First-principles data

coherent epitaxial film of Al<sub>0.25</sub>Ga<sub>0.75</sub>N on the (0001) surface of GaN, Ga atom (bonded to 3 N at 1.88 Å; 2.0 Å from the defect's centre; 6.0 Å into the GaN from the interface at the N face (000-1) of GaN) at interstitial H (charge +1; 5.0 Å into the GaN from the interface at the Ga face (0001) of GaN) in a stack | DFT-HSE06 (remark: one small model of the interface; the alloy is an ordered stand-in) | intrinsic-atomic-orbital (IAO) charge of Ga (ground state) 0.86 e